DFT results

Calculations on a (11-20) film of BaSrCu2Si2 (about 8 Å thick) with AM05 yield a density of states within about 0.2 eV of the Fermi level of 0.830 states/eV per atom.

With r²SCAN, we obtain for a (11-20)-oriented InAgTi surface (P63/mmc) (9.3 Å thick film) a density of states within about 0.2 eV of the Fermi level of 0.976 states/eV per atom.